Q: What does DFT (LDA) give for Sr6InAl (I4/mmm)?
A: The density of states within about 0.2 eV of the Fermi energy is 1.056 states/eV per atom.

Task: estimate the HSE03 result for zinc blende ZnTe.
Answer: computed maximum bandgap in the neighbourhood of the Fermi energy 2.098 eV and computed electronic gap between occupied and empty levels 2.098 eV
As measured, it has a band gap of 2.28 eV (cubic, 300 K, direct).

Q: What does hybrid DFT (HSE06) give for yttrium iridium boride (Y2Ir6B) (No. 225)?
A: The enthalpy of formation is -0.79 eV per atom.

Task: estimate the r2SCAN+SOC result for La substituting for Sr in Sr2PdAg (P4/mmm) (1 in 16).
Answer: density of states within about 0.4 eV of the Fermi energy 0.504 states/eV per atom

Task: estimate the RS-DDH+SOC result for a neutral Se vacancy (site 4 of 4) in In3ZnAsSe4 (No. 1) (simulation box of 36 atoms).
Answer: computed maximum bandgap in the neighbourhood of the Fermi energy 1.897 eV and computed electronic gap between occupied and empty levels 1.897 eV

Task: estimate the SG4 result for a (100) slab of Nb-V-Pd compound Nb6VPd (No. 139) (film thickness 11.4 Å).
Answer: density of states within about 0.2 eV of the Fermi energy 1.104 states/eV per atom

Task: estimate the DFT-PBEsol result for a (100) slab of La-Sc-Ga compound LaSc2Ga4 (No. 71) (film thickness 4.1 Å).
Answer: density of states within about 0.2 eV of the Fermi energy 1.284 states/eV per atom

Q: What does hybrid DFT (HSE06) give for Zn substituting for Mg (5-fold site) in Mg5Si3 (I4/mcm) (1 in 40) (remark: doubtful: the cell isn't fully relaxed)?
A: The energy of substitution is 0.61 eV.

Task: estimate the DFT (r2SCAN) result for the (100) surface of Cd5S2Te3 (Imm2) (4.4 Å film).
Answer: surface energy per unit area 0.26 J m⁻²

Q: What does HISS give for a neutral La interstitial in lanthanum copper gold germanide (LaCuAuGe2) (No. 119) (simulation box of 25 atoms)?
A: The density of states within about 0.4 eV of the Fermi energy is 0.227 states/eV per atom.

Q: What does DFT-PBEsol give for a (001) slab of W-Co compound WCo8 (No. 139) (film thickness 3.5 Å)?
A: The density of states within about 0.2 eV of the Fermi energy is 1.496 states/eV per atom, the degree of spin polarisation around EF is -50.69 % and the largest on-site spin moment is 1.420 μB.

Q: What does r2SCAN+SOC give for In substituting for Pb (site 4 of 4) in Pb7STe6 (P-1) (1 in 14) (remark: doubtful: it includes the strain energy of another functional's geometry)?
A: The energy of substitution is 0.28 eV.